First-principles data

Within r2SCAN, a (11-22)-oriented surface of Mn4Sb3Te [P-6m2] is found to have an electron work function of 4.47 eV.